## a free-standing (100) film of 8 cation layers cut from tetragonal (P42/nmc) ZrO2, indexed on a 3.6 × 3.6 × 5.2 Å cell, with 1 × (O replaced by 2 F) on each face per 37 Å² cell
LDA on r2SCAN+rVV10 geometries results
remark: not checked against measurements
energy of the crystal that it was cut from relative to the bulk monoclinic (P21/c) phase: 54.7 meV per cation

## freestanding HfO2 membrane with (110) faces and 8 cation layers, derived from the tetragonal P42/nmc polymorph, orientation given for a 3.6 × 3.6 × 5.2 Å bulk cell, each surface carrying 2 adsorbed H2O per 26 Å²
r2SCAN on r2SCAN+rVV10 geometries results
remark: not checked against measurements
energy of the crystal that it was cut from relative to the bulk monoclinic (P21/c) phase: 147.5 meV per cation